Calculated properties

* amorphous InGaO_x (In/Ga = 1/2), O atom (bonded to 1 In and 2 Ga; 3.21 Å from the defect) at an O vacancy (charge 0; the missing O was bonded to 2 In and 1 Ga; nearest metals Ga at 1.6 Å, In at 1.9 Å, In at 2.4 Å, Ga at 3.0 Å and Ga at 3.4 Å): DFT-r2SCAN (remark: not checked against measurements; a learned potential made the glass; with the core hole its sign may differ) initial-state ΔBE(O 1s) vs. the O mean in the defect-free film 0.20 eV, ΔEB(O 1s, initial state) with respect to the same site in the defect-free cell -0.29 eV
* Cu6 cluster adsorbed on clean TiC(100), most favorable adsorption geometry found, cluster unreacted with the surface: DFT-PBEsol (remark: the same calculation in r2SCAN+rVV10 missed its lab check) average adatom–adatom binding energy per atom of the cluster, isolated-adatom reference (positive = attractive) 0.82 eV, detachment energy of one atom to an isolated adatom 1.22 eV, E_f/atom, referenced to the bulk metal 0.63 eV, per-atom atomization energy of the supported cluster, to free atoms and the bare surface 3.45 eV, E_4 + E_2 − EN (adsorbed clusters, N the total number of atoms) 1.19 eV, E_3 + E_3 − EN (adsorbed clusters, N the total number of atoms) 1.26 eV
* C₂H₅/Cu(111), in-plane cell area 0.9 nm²: rev-vdW-DF2 E_f per adsorbate at 1.1 nm⁻² (average, referenced to CH₄(g) and H₂(g)) 1.62 eV, E_f per adsorbate at 2.2 nm⁻² (average, referenced to CH₄(g) and H₂(g)) 1.62 eV, E_f per adsorbate at 3.3 nm⁻² (average, referenced to CH₄(g) and H₂(g)) 1.61 eV, E_f per adsorbate at 4.4 nm⁻² (average, referenced to CH₄(g) and H₂(g)) 1.59 eV, E_f per adsorbate at 5.5 nm⁻² (average, referenced to CH₄(g) and H₂(g)) 1.64 eV, E_f per adsorbate at 6.7 nm⁻² (average, referenced to CH₄(g) and H₂(g)) 1.72 eV
* a-Si₃N₄ surface bearing 4.3 NH₂ groups and 4.3 NH groups per nm², MoO2Cl2 adsorbed on a full inhibitor layer of benzenethiol (bound by PhSH + NH2* → C6H5S* + NH3; 3.4 per nm²), A = 1.16 nm² per cell: rev-vdW-DF2//r²SCAN+rVV10 (remark: not checked against measurements; one patch of a glass that a learned potential made; the slab has a lower form) adsorption energy for molecular (undissociated) adsorption, negative if favourable -0.41 eV
* AlOs (Pm3̄m), Al-on-Os antisite defect (AlOs): PBEsol + defect scattering theory (remark: not checked against measurements; spin-orbit coupling would change it) residual resistivity per atomic percent in the dilute limit 7.69 μΩ cm per at.%
* gas-phase reaction W(CO)5(PMe3) → W(CO)4(PMe3) + CO: a collision-limit estimate on ωB97M(2)//PBE0-D3(BJ) (remark: not checked against measurements) log10(k∞,max/s⁻¹) at 200 °C -3.9, log10(k∞,max/s⁻¹) at 300 °C -0.1, log10(k∞,max/s⁻¹) at 400 °C 2.6
* reduced-density amorphous InGaZnO₄ (ρ = 4.75 g cm⁻³), Ga atom (bonded to 4 O; 3.88 Å from the defect) at an O vacancy (charge +2; the missing O was bonded to 1 Ga and 2 Zn; nearest metals Ga at 2.5 Å, Zn at 2.8 Å, Zn at 2.9 Å, In at 3.0 Å and Ga at 3.7 Å): HSE06 on r²SCAN geometries (remark: such values missed their lab check; a learned potential made the glass; the sign means little, as η is near 1) C_Q(⁷¹Ga) -9.8 MHz
* gaseous ZnH(iPr), name: hydrido(isopropyl)zinc: binary-encounter-Bethe (BEB) theory on Hartree-Fock orbitals with an ωB97M-V threshold (remark: not checked against measurements) Maxwellian electron-impact ionization rate coefficient at Te = 2 eV 3.3e-16 m³/s, Maxwellian electron-impact ionization rate coefficient at Te = 3 eV 2.5e-15 m³/s, Maxwellian electron-impact ionization rate coefficient at Te = 5 eV 1.6e-14 m³/s, Maxwellian electron-impact ionization rate coefficient at Te = 10 eV 8e-14 m³/s
* Si(100)-(2×1), with one OH and one H on each dimer, and every OH on the same side of the row, C atom (in C7H6O; bonded to 3 C) of reacted benzaldehyde (inserted into a surface Si-Si bond), coverage 0.85 per nm²: PBEsol ΔSCF on r²SCAN+rVV10 geometries (remark: not checked against measurements; other products may be lower) core-level C 1s binding-energy shift (relative to C bonded to 3 C in gaseous benzaldehyde) -1.72 eV
* H-terminated Si₀.₅Ge₀.₅(100)-(2×1) (one H per dimer atom), N atom (in C6H18HfN3; bonded to 2 C and Hf; one of 3 alike) of the adsorbed product of the step Si-H* + Hf(NMe2)4 → Si-Hf(NMe2)3* + HNMe2, coverage 0.82 × 10¹⁴ cm⁻²: r²SCAN ΔSCF on r²SCAN+rVV10 geometries (remark: not checked against measurements; one random arrangement of the alloy; the product may have lower forms) N 1s binding energy shift relative to N bonded to 2 C and one Hf in gas-phase TDMAH -0.12 eV, N 1s BE shift due to initial-state effects, relative to N with bonds to 2 C and Hf in Hf(NMe2)4 vapor 1.21 eV, core-hole screening contribution to the N 1s core-level shift with respect to N bound to 2 C and Hf in gas-phase TDMAH -1.33 eV
* a-InGaZnO (In:Ga:Zn = 10:1:1), O atom (neighbours In at 2.10 Å (which has 4 O), In at 2.15 Å (6 O), In at 2.26 Å (6 O), In at 2.39 Å (4 O); 2.53 Å from the defect) at interstitial H (charge -1; as H on metal; nearest metals In at 1.8 Å, In at 2.7 Å, In at 2.7 Å, In at 3.1 Å and In at 3.1 Å): r²SCAN ΔSCF (remark: not checked against measurements; a learned potential made the glass; usually not the lowest form at this charge; without the cell's charged background, about 0.2 eV higher per unit of positive charge) ΔBE(O 1s) relative to the O mean in the defect-free film 0.39 eV
* the gas-phase ion-pair formation e⁻ + FeO(OH) → FeO⁺ + OH⁻ + e⁻: CCSD(T)//ωB97X-D3(BJ) (remark: not checked against measurements; some of this molecule's thresholds have a large triples correction; a ground state's spin is unsure) thermodynamic energy threshold E_thr at 0 K 10.80 eV
* layer of adsorbed OH on silicon-terminated NbSi₂ (101̄2), in-plane cell area 1.53 nm²: optB88-vdW//rev-vdW-DF2 (remark: not checked against measurements; the surface itself rearranges; at best metastable in rev-vdW-DF2; lies above a mixture of thinner and denser layers in rev-vdW-DF2; may be far too high, as forms that rebuild the surface were set aside) E_f per adsorbate at 15.6 nm⁻² (average, referenced to H₂O(g) and H₂(g)) -1.04 eV
* an O vacancy in amorphous In-Ga-Zn oxide (In:Ga:Zn = 1:3:2), 168-atom sample no. 4: r²SCAN + transition-state theory (remark: a learned potential made the glass; not checked against measurements; corrected for the glass's own relaxation) log10 D (cm²/s) at 100 °C, EF at the CBM, with trapping in charge state 0 -19.0, log10 D (cm²/s) at 200 °C, EF at the CBM, with trapping in charge state 0 -15.3, log10 D (cm²/s) at 300 °C, EF at the CBM, with trapping in charge state 0 -12.8, log10 D (cm²/s) at 400 °C, EF at the CBM, with trapping in charge state 0 -11.1
* vacancy of oxygen at the 180-degree domain wall on (100) in polar orthorhombic (Pca21) Hf₀.₅Zr₀.₅O₂, with the tetragonal pattern reversed and the polar layers in register, cations ordered in planes that alternate along c, charge +2, defect at (0.25, 0.25, 0.25) of the non-polar parent's cell, 4-fold O site, one defect per 51 Å² of wall, wall moving with oxygen crossing the cation plane: r²SCAN+rVV10 (remark: not checked against measurements; the wall slides freely from some places; a well on the path isn't counted; uncorrected for its images' field, which can attract the wall) overall barrier to wall passage through the defect, lower-barrier direction 0.426 eV, overall migration barrier of the domain wall past the defect in the harder direction 0.483 eV
* CHCCCHCHC/Rh(211) adsorption system: r²SCAN+rVV10//rev-vdW-DF2 (remark: the same calculation in rev-vdW-DF2 missed its lab check; the slab's lower magnetic state isn't used) formation energy w.r.t. CH₄(g) + H₂(g) 6.47 eV
* amorphous In-Ga-Zn oxide (In:Ga:Zn = 4:1:1), O atom (bonded to 3 In and 1 Ga at 1.85 to 2.54 Å), defect-free, quenched sample 1: LAK on r²SCAN geometries (remark: such values missed their lab check; a learned potential made the glass) C_Q(¹⁷O) -2.07 MHz
* 4H-SiC (P63mc), Cl on C's site, on the hexagonal site of C, net spin 0 μB at charge +1 and 1 μB at charge 0: DD-r²SCAN (remark: the spin is unsure; a lower electronic state was found; such values missed their lab check) Franck–Condon energy EFC in final charge state +1, from the ground-state geometry of initial charge state 0 0.78 eV, S (q = +1, from the q = 0 geometry) 14, effective phonon frequency ħΩ for charge state +1 in the +1/0 configuration coordinate diagram 53 meV, Franck–Condon energy EFC in final charge state 0, from the ground-state geometry of initial charge state +1 0.66 eV, S (q = 0, from the q = +1 geometry) 12, effective phonon frequency ħΩ for charge state 0 in the +1/0 configuration coordinate diagram 50 meV
* a bilayer of WSSe (Se-W-S from the bottom) on MoSSe (Se-Mo-S from the bottom) midway between AbA BcB and AbA CaC stacking, sites lettered from the bottom, anions in capitals, strained to a common lattice: rev-vdW-DF2 (remark: not checked against measurements) electrostatic potential step Δφ across the slab (vacuum above minus below) -1341.2 mV
* aqueous-phase reaction of H2O with Si(SiH₃)₂(OH)-SiH₃ (Si cluster model) that breaks the Si-Si bond, no further explicit waters, etchant at 1 mol/L, direct path with no adduct: LC-ωPBE-D3(BJ)/SMD//B3LYP-D4 (remark: this method missed its lab check; the change with temperature is unreliable) lg(k/s⁻¹) per bond from Eyring theory in pure H2O at 80 °C -11.9, lg(k/s⁻¹) per bond from Eyring theory in pure H2O at 160 °C -8.2
* As• defect bonded to one each of Al, Ga and In near the Al₂O₃/In₀.₅Ga₀.₅As(001) (As-terminated) interface, 1.0 Å into the In0.5Ga0.5As from interface 2, the lower As-terminated (001) face of In0.5Ga0.5As against Al2O3, total charge +1, reaction: As-H + H in a bond of the channel → bare As + H2: HISS (remark: one path at one site in one model; the bonds that change differ from those named; more than one step, with one saddle converged; a lower spin state wasn't relaxed; not checked against measurements) ETS − EIS 2.49 eV, reverse activation energy 0.90 eV
* hydroxylated α-Al₂O₃(11̄02) surface with 4.1 terminal and 4.1 bridging OH groups per nm², Cl atom (in Cl3Hf; bonded to Hf, and to Al of the surface; accepting an H bond from O; one of 2 alike) of the adsorbed product of the step O-H* + HfCl4 → O-HfCl3* + HCl, coverage 0.82 × 10¹⁴ cm⁻²: PBEsol ΔSCF on r²SCAN+rVV10 geometries (remark: not checked against measurements; the product may have lower forms) Cl 2p3/2 core-level shift with respect to Hf-bound Cl in gaseous HfCl₄ -2.01 eV
* FSG (SiOF) with 7 at.% F (modeled as Si₃₆F₈O₆₈), one H2 molecule, lowest-energy interstitial site of one cell, centre 2.97 Å from the nearest pristine host atom, shortest contact with the host H···F 2.71 Å, static configuration: r²SCAN+rVV10 (remark: the glass is a bond-switching model) guest harm. vib. freq. (highest, glass fixed) 4350 cm^-1, 2nd highest harmonic vibrational wavenumber of the guest in the rigid glass 290 cm^-1, guest harm. vib. freq. (3rd highest, glass fixed) 260 cm^-1, 4th highest harmonic normal-mode frequency of the gas species with the glass network fixed 150 cm^-1
* tetragonal (P42/nmc) ZrO2 with Ca on 3.12% of the cation sites and compensating vacancies on 1.56% of the O sites, clamped to the polar phase's (111) plane at 0% biaxial strain, in its own lowest orientation, one quasi-random Zr31CaO63 cell: DFT-PBEsol (remark: the same calculation in r2SCAN+rVV10 missed its lab check) relative energy with respect to the ferroelectric Pca2_1 film 14.7 meV per formula unit